Calculated properties

HP-clinoenstatite MgSiO3, oxygen-site hydrogen (H_O) (4-fold site), site fraction 1/24 by MACE-MPA-0 (machine-learned potential) -> substitutional energy 5.46 eV
Au1 Pt3 (C2/m), gold-site cadmium (Cd_Au), site fraction 1/9 by PET-OMat-S (machine-learned potential) -> substitutional energy -0.79 eV